DFT results

r2SCAN meta-GGA gives Au4Cu5Hf [C2/m] a Hf-site bond length averaged over the 12 nearest neighbours of 2.763 Å. GGA-PBEsol predicts that Ir2CrHf [P2/m] has a Hf-site bond length averaged over the 12 nearest neighbours of 2.876 Å.